Computed values

fluorinated monoclinic HfO2(001), with 7.6 bridging F per nm², then modified (added HF: 0.9 per nm²), recoil ejection of F from the surface, kick along the outward normal to the F atom, which has 1 F-Hf bond to the surface and is outermost, 1.06 nm² cell at 0 K, one trajectory after a recoil of 8.155 eV
functional: r2SCAN molecular dynamics
remark: the fragment may still share charge with the slab where its flight was stopped
gain in potential energy (at 58.06 fs): 5.80 eV

amorphous Ga-Zn oxide (Ga:Zn = 5:1), O atom (bonded to 3 Ga at 1.84 to 2.00 Å), defect-free, quenched sample 5
functional: r2SCAN with semicore states
remark: such values missed their lab check; a learned potential made the glass
quadrupole coupling C_Q of ¹⁷O: 5.54 MHz

Ti48B12N40 in amorphous form, melt-quenched, atoms at rest
functional: LDA + Kubo-Greenwood on PBEsol geometries
remark: the same calculation in r2SCAN missed its lab check on glasses; some light atoms bonded to each other; a learned potential made the glass
residual resistivity: 259 μΩ cm

C-type Sc2O3, nearest-neighbor Vac_Sc–H_i pair, charge -2, C1 symmetry, local vibrational mode: the 3rd highest of 3, a bend or wag of H across its bond to O
functional: r2SCAN meta-GGA
harmonic wavenumber: 755 cm-1
harmonic wavenumber (¹⁸O in place of ¹⁶O at an O 0.98 Å from the defect's H): 752 cm-1

single Ir-for-Ru substitution in the uppermost atomic plane of Ru(0001)
functional: BEEF-vdW on rescaled rev-vdW-DF2 geometries
remark: the same calculation in rev-vdW-DF2 missed its lab check on pure metals
substitution energy (Ir taken from solid Ir, Ru returned to solid Ru): -0.32 eV
segregation energy (from the like site 4.2 Å deep, negative if this site is favored): -0.10 eV

vitreous La2Si2O7, reaction La-O + H2 → La-H + H-O of one molecule with one La-O bond, at one 2.53 Å bond picked as typical, with the attacked La bonded to 8 O, and the leaving O to 4 La at angles of 93°, 103° and 111° to the bond, with the molecule beside it, before it reacts
functional: r2SCAN+rVV10
remark: a learned potential made the glass; other bonds change too
distance from the attacked La to the leaving O: 2.48 Å
distance from the attacked La to the molecule's attacking H: 2.51 Å
distance from the molecule's attacking H to the transferred H: 0.75 Å
distance from the leaving O to the transferred H: 3.81 Å

ordered Mg0.5Zn0.5O (Pmc21), point defect Ru_Zn, an ordered alloy
functional: HSE06 hybrid DFT
zero phonon line (hole capture at charge +1): 1.95 eV
relaxation energy (hole capture at charge +1): 1.26 eV
mean phonon energy (hole capture at charge +1): 68 meV
lower bound on the Huang Rhys factor (hole capture at charge +1): 18.7
classical barrier to nonradiative capture (hole capture at charge +1): 0.09 eV

amorphous GaZnO_x (Ga/Zn = 1/2), O atom (bonded to 1 Ga and 3 Zn; 3.82 Å from the defect) at interstitial H (charge -1; as a hydroxyl; nearest metals Zn at 2.2 Å, Zn at 2.4 Å, Zn at 2.5 Å, Zn at 2.6 Å and Zn at 2.7 Å)
functional: r2SCAN meta-GGA
remark: not checked against measurements; a learned potential made the glass; metals trap two of the electrons, and in HSE06 such forms are almost never as stable as charge +1; includes a lasting rearrangement of the glass; without the cell's charged background, about 0.2 eV higher per unit of positive charge; with the core hole its sign may differ
initial-state O 1s binding-energy shift (relative to its element's mean in the defect-free film): -0.23 eV
initial-state O 1s binding-energy shift (relative to the same atom without the defect): -0.23 eV

reaction NiCp(NO)* → Ni(cyclo[CCHCHCHCH])(NO)* + H* on Al/Ni-terminated NiAl(110) precovered with 10.7 H per nm², 0.94 nm² cell
functional: harmonic transition-state theory on rev-vdW-DF2
remark: this method missed its lab check on clean surfaces' barriers; the layer rearranges into a higher form than its reference, and a lower one may exist; the barrier may be too high, as the path starts above the reactants' lowest state; may be too fast, as any rise to the separated fragments isn't counted
log10 of the forward rate constant in s⁻¹ (200 °C): -9.8
log10 of the forward rate constant in s⁻¹ (300 °C): -6.1
log10 of the forward rate constant in s⁻¹ (400 °C): -3.4

α-cristobalite SiO2(101) surface with 4.9 single silanol groups per nm², Ga atom (bonded to O and 2 C, and to O of the surface) of intact adsorbed GaMe2(OiPr), coverage 0.61 per nm²
functional: PBEsol ΔSCF on r2SCAN+rVV10 geometries
remark: its lab check passed, but had no case like this; its calibration, in a metal, may not carry over
core-level Ga 2p3/2 binding energy (from the vacuum level of the adsorbate-free surface, calibrated to one measured line): 1122.91 eV

amorphous In-Ga-Zn-O (In:Ga:Zn = 1:1:2), O atom (bonded to 2 Ga and 1 Zn; 3.52 Å from the defect) at an O vacancy with one H 4.8 Å away (charge -1; as H on metal; the missing O was bonded to 1 In and 2 Zn; the metals nearest to the vacant site are In at 1.4 Å, Zn at 2.0 Å, Zn at 2.5 Å, Zn at 3.1 Å and Zn at 3.3 Å)
functional: LAK on r2SCAN geometries
remark: such values missed their lab check; a learned potential made the glass; metals trap two of the electrons, and in HSE06 such forms are almost never as stable as charge +1
quadrupole coupling C_Q of ¹⁷O: 5.12 MHz

regular Si atom (as a self-trapping site) near the interface of amorphous HfO2 on amorphous SiO2, 2.2 Å into the amorphous SiO2 from interface 1, at a site bonded to 4 O
functional: HSE06 hybrid DFT
remark: one site in one model
net spin moment (charge state -1): 1 μB
largest Hirshfeld spin of one atom, on Si (charge state -1): 0.59 μB